First-principles data

| Formula | System | Theory | Remark | Result |
|---|---|---|---|---|
| gaseous Cr(CO)5(NCMe) | name: (acetonitrile)pentacarbonylchromium | PBE0-D3(BJ)//ωB97X-D3(BJ) | not checked against measurements | anion VDE (anion is a weakly bound complex of fragments) 2.88 eV |
| gaseous SiF3(NHtBu) | name: (tert-butylamino)trifluorosilane | CCSD(T)//ωB97X-D3(BJ) | not checked against measurements; the ion is at best metastable | vertical photodetachment energy of the anion 1.76 eV |
| gaseous Mg(OH)(dmap) | name: (1-dimethylamino-2-propoxo)(hydroxo)magnesium | ωB97M-V//ωB97X-D3(BJ) | not checked against measurements; the ion is at best metastable | vertical photodetachment energy of the anion 0.39 eV |